DFT results

Al2Co3Ni3 [P-6m2] by r2SCAN => net magnetic moment μ 0.6 Bohr magnetons per atom